| compound | symmetry | system | method | remark | E_f [eV/atom] | experiment |
|---|---|---|---|---|---|---|
| fluorite-type PtGa2 | Fm-3m | - | PET-OMAD-S (machine-learned potential) | - | -0.57 | - |
| cesium indium iron fluoride CsIn2FeF10 | Pmma | - | PBE+U | - | -2.84 | - |
| La2SiGe | Pmn21 | - | SevenNet-l3i5 (machine-learned potential) | - | -0.79 | - |
| GeBi2As2I2 | R-3m | - | r²SCAN+rVV10 | - | -0.25 | - |
| intermetallic Mn5Ga3Al2 | C2/m | - | DFT (PBE) | - | -0.20 | - |
| rock-salt PbTe | - | - | optB88-vdW | - | -0.45 | formation enthalpy = -73.2 kJ/mol (B1, 298 K) |
| intermetallic PtNi2 | I4/mmm | - | DFT (PBEsol) | - | -0.03 | - |
| barium calcium titanium oxide BaCaTi2O6 | Pmm2 | - | DFT (r2SCAN) | doubtful: it includes the strain energy of another functional's geometry | -3.41 | - |
| intermetallic SrHfCu10 | P6/mmm | - | DFT (PBEsol) | - | -0.01 | - |
| GeBi2Se2Te2 | R3m | - | PW91 | - | -0.06 | - |
| lead indium oxide PbInO3 | Pm-3m | - | DFT (PBEsol) | - | -0.95 | - |
| Mg3ZnSi2O8 | R-3m | - | SevenNet-0 (machine-learned potential) | - | -2.58 | - |
| gadolinium gold silicide Gd2AuSi3 | Fmmm | - | PBE+U | - | -0.76 | - |
| CaPdO2 | P4/mmm | - | DFT-LDA | - | -2.04 | - |
| barium lead ruthenium oxide BaPbRu2O6 | P4/mmm | - | DFT (PBE) | - | -1.34 | - |
| hafnium zirconium titanium nitride HfZr2Ti2N5 | R-3m | - | rSCAN | doubtful: it includes the strain energy of another functional's geometry | -1.97 | - |
| SnGe2C3 | Cc | ordered P1 structure | PET-MAD-S 1.6 (machine-learned potential) | - | 0.51 | - |
| Si3GeSn2 | Imm2 | - | MACE-MPA-0 (machine-learned potential) | - | 0.12 | - |
| lithium chromium oxide Li4Cr2O5 | Fddd | - | PBE+U | - | -2.20 | - |
| GeBiSbSe4 | I-4m2 | - | DFT (PBE) | - | -0.19 | - |
| RbZn2AsS | I-4m2 | - | PET-MAD-S 1.6 (machine-learned potential) | - | -0.66 | - |
| lithium scandium cobalt selenide LiScCo4Se8 | F-43m | - | PET-OMat-S (machine-learned potential) | - | -0.54 | - |
| Si3Ge5 | P-43m | - | DFT (PBEsol) | - | 0.02 | - |
| LaSnAlTiO6 | F-43m | - | MACE-MPA-0 (machine-learned potential) | - | -2.89 | - |